First-principles data

Within HSE06, hydrogen interstitial (H_i) in a-InGaZnO4 quenched at a rate of 3 K/ps (remark: a learned potential made the glass; not checked against measurements; the RPA puts such levels lower in energy) is found to have a std. dev. over samples of the (+1/-1) CTL (lowest-energy site per charge state, hydride sites only at charge -1) of 0.11 eV.